First-principles data

LiTcF₅ (space group C2/c); r²SCAN; nearest-neighbour Li–F distance: 1.85 angstrom; nearest-neighbour Tc–F distance: 1.92 angstrom
Al₂TiI₄Br₄ (space group C2/m); r²SCAN+U+rVV10; nearest-neighbour Al–Br distance: 2.27 angstrom; nearest-neighbour Al–I distance: 2.56 angstrom; nearest-neighbour Ti–Br distance: 2.74 angstrom
HoHO (space group F-43m); r²SCAN; nearest-neighbour Ho–H distance: 2.27 angstrom; nearest-neighbour Ho–O distance: 2.27 angstrom
Sn₆NbOF₁₅ (space group Cc); r²SCAN; nearest-neighbour Nb–O distance: 1.78 angstrom; nearest-neighbour Nb–F distance: 1.93 angstrom; nearest-neighbour Sn–F distance: 2.05 angstrom
BaPd₂GeSb (space group P4/nmm); r²SCAN; nearest-neighbour Pd–Ge distance: 2.59 angstrom; nearest-neighbour Pd–Sb distance: 2.70 angstrom; nearest-neighbour Ba–Ge distance: 3.45 angstrom
Sr₂Pd₄Sn₃Bi (space group P4̄m2); r²SCAN; nearest-neighbour Pd–Sn distance: 2.65 angstrom; nearest-neighbour Pd–Bi distance: 2.78 angstrom; nearest-neighbour Sr–Pd distance: 3.50 angstrom
KNaSnS₃ (space group Cmcm); r²SCAN+rVV10; nearest-neighbour Sn–S distance: 2.33 angstrom; nearest-neighbour Na–S distance: 2.88 angstrom; nearest-neighbour K–S distance: 3.25 angstrom
ordered SrNi₂Sn₁.₅Ge₀.₅ (space group P4̄m2); r²SCAN; nearest-neighbour Ni–Ge distance: 2.52 angstrom; nearest-neighbour Ni–Sn distance: 2.52 angstrom; nearest-neighbour Sr–Sn distance: 3.37 angstrom
Y₂Mg₃UN₆ (space group C2/m); r²SCAN; nearest-neighbour U–N distance: 2.18 angstrom; nearest-neighbour Mg–N distance: 2.30 angstrom; nearest-neighbour Y–N distance: 2.36 angstrom
Sc2Rh4GaSn (space group R-3m); r²SCAN; nearest-neighbour Sc–Rh distance: 2.64 angstrom; nearest-neighbour Rh–Ga distance: 2.68 angstrom; nearest-neighbour Rh–Sn distance: 2.74 angstrom
ZnIn₂Ga (space group P4/mmm); r²SCAN; nearest-neighbour Zn–In distance: 3.01 angstrom; nearest-neighbour In–Ga distance: 3.13 angstrom
Sc2AsTe (space group R-3m); r²SCAN; nearest-neighbour Sc–As distance: 2.71 angstrom; nearest-neighbour Sc–Te distance: 2.99 angstrom